hybrid DFT (HSE06) run on PdPtCa2 (Fm-3m), nickel replacing palladium, 1 of 8 replaced finished: average DOS within approximately ±0.4 eV of the Fermi level = 0.232 states/eV per atom
HISS run on WSc (P4/nmm), (1 1 0) facet, 9.1 Å thick (remark: doubtful: it includes the strain energy of another functional's geometry) finished: surface energy = 1.96 J/m^2
HSE06@PBE run on antifluorite Li2S (Fm-3m) finished: calculated band gap = 4.31 eV
hybrid DFT (HSE06) run on Fe2Al (I4/mmm), (100) surface, 7.2 Å film finished: calculated band gap = 0.00 eV
DFT-PBEsol run on Bi2ZnO6 (P-31m), (11-20) facet, 10.9 Å thick finished: electron affinity χ = 7.15 eV
r²SCAN+rVV10 run on Zr2La2O7 pyrochlore, bromine replacing oxygen (next to 4 La), 1 of 28 replaced finished: net spin magnetic moment per cell = 1 μB, largest local spin magnetic moment μ_spin = 0.097 μB
DFT (r2SCAN) run on Pt2NiCo21 (Immm) finished: density ρ = 10.33 g/cm³, average distance from each atom to its closest neighbor = 2.487 Å, lattice constant a = 5.040 Å, b = 7.111 Å, lattice constant c = 15.13 Å, average distance between Pt and its 12 nearest neighbours = 2.540 Å
DFT (r2SCAN) run on Al8Rh (I4/mmm), (1 0 0) facet, 8.4 Å thick finished: workfunction = 4.00 eV
hybrid DFT (HSE06) run on AlNiCoRu (I-4m2), (1 0 0) facet, 3.6 Å thick finished: average DOS within approximately ±0.2 eV of the Fermi level = 0.233 states/eV per atom, DOS spin polarization near EF = 11.49 %, largest local spin magnetic moment μ_spin = 2.033 μB
SCAN+rVV10 run on SnRa2 (Fm-3m), (1 1 0) facet, 9.0 Å thick (remark: doubtful) finished: average DOS within approximately ±0.2 eV of the Fermi level = 0.514 states/eV per atom
DFT (r2SCAN) run on AuAg8 (I4/mmm), (110) surface, 12.2 Å film finished: workfunction = 4.23 eV
r²SCAN+D3(BJ)-ATM run on Li2AcBS4 (I-42m), (100) surface, 6.3 Å film finished: ionization energy = 6.21 eV
hybrid DFT (HSE06) run on Y6CaSe8 (Fm-3m), neutral selenium vacancy (6-fold site), pure-element reservoirs, 60-atom supercell (remark: doubtful: it includes the strain energy of another functional's geometry) finished: E_form = 3.93 eV
r²SCAN+rVV10 run on VCr (Fd-3m), (111) surface, 16.6 Å film finished: workfunction = 4.19 eV
DFT-PBEsol run on Al3CuNiCo (P4mm), (1 1 0) facet, 6.1 Å thick finished: workfunction = 4.80 eV
DFT (r2SCAN) run on V3Sc2O8 (C2/m) finished: volume per atom = 10.9 Å^3/atom